With r²SCAN+D4, we obtain for MgCu2Zn4(1 0 0) surface [I4/mmm, no. 139] (t_film = 9.5 Å) a surface energy of 1.42 J/m2. Calculations on ScMnGe(10-10) surface [P-62m, no. 189] (t_film = 11.3 Å) with SevenNet-l3i5 (machine-learned potential) yield a surface energy of 1.51 J/m2. Calculations on the (11-20) surface of CaHgI2 [R-3m] (15.4 Å film) with DFT-LDA (remark: doubtful: it includes the strain energy of another functional's geometry) yield a surface energy of 0.19 J/m2. With DFT (PBEsol), we obtain for the (11-20) surface of V2O3 [R-3] (7.2 Å film) a surface energy of 1.16 J/m2. With hybrid DFT (HSE06), we obtain for the (11-20) surface of KMg2Cd2As3 [R-3m] (11.0 Å film) a surface energy of 0.48 J/m2. Calculations on Hf2PdH2(1 0 1) surface [I4/mmm, no. 139] (t_film = 12.2 Å) with PET-MAD-S 1.6 (machine-learned potential) yield a surface energy of 2.06 J/m2. Calculations on the (110) surface of CaLaZn [I4mm] (12.7 Å film) with SevenNet-l3i5 (machine-learned potential) yield a surface energy of 0.43 J/m2. Calculations on the (10-10) surface of TiPd2In [P63/mmc] (7.6 Å film) with r²SCAN+SOC (remark: doubtful: it includes the strain energy of another functional's geometry) yield a surface energy of 1.67 J/m2. Calculations on the (110) surface of Sr2In3Bi2 [C2/m] (4.7 Å film) with DFT (PBEsol) yield a surface energy of 0.49 J/m2. Calculations on PtNi2Si4(11-20) surface [R-3m, no. 166] (t_film = 3.7 Å) with DFT (PBEsol) yield a surface energy of 1.65 J/m2. Calculations on SrMgLaIn(1 1 0) surface [F-43m, no. 216] (t_film = 8.4 Å) with HSE03 (remark: doubtful: it includes the strain energy of another functional's geometry) yield a surface energy of 0.67 J/m2. With hybrid DFT (HSE06), we obtain for Zr2Sn(0 0 1) surface [Pnma, no. 62] (t_film = 18.2 Å) (remark: doubtful: it includes the strain energy of another functional's geometry) a surface energy of 1.83 J/m2.